Calculated properties

gas-phase electron-impact dissociative ionization e + SbH2Br → SbH2⁺ + Br + 2e by PBE0-D3(BJ)//ωB97X-D3(BJ) (remark: not checked against measurements) => thermodynamic threshold (T = 0 K) 11.45 eV
perovskite-type BaTiO3 in which calcium replaces 3 of the barium atoms in 8 formula units, one quasi-random cell, stress-free, space group Pmm2 by DD-PBE0 on r²SCAN+rVV10 geometries (remark: not checked against measurements) => theoretical energy gap 3.46 eV
Al,Y-codoped polar orthorhombic (Pca2_1) Hf0.5Zr0.5O2 with Al on 6.25% and Y on 6.25% of the cation sites and compensating vacancies on 3.12% of the O sites, stress-free, one quasi-random Hf14Zr14Al2Y2O62 cell, single domain, axis 1 the long one and 3 along the polarization as counted from fluorite by PBEsol (remark: not checked against measurements) => e33 piezoelectric coefficient -1.81 C/m2, e31 piezoelectric coefficient -0.87 C/m2, e32 piezoelectric coefficient -1.46 C/m2, e15 piezoelectric coefficient -0.30 C/m2, e24 piezoelectric coefficient 1.00 C/m2
the aqueous oxidation of the Ge-Si bond of Ge(SiH3)(OH)2-SiH3 (a cluster model of SiGe) by peracetic acid, 3 further explicit waters, etchant at 1 mol/L, multistep oxidation by ωB97M-V/SMD//B3LYP-D4 (remark: this method missed its lab check) => relative free energy of the product complex (PC) at 25 °C, with the sum of the isolated reactants set to zero -445.0 kJ mol⁻¹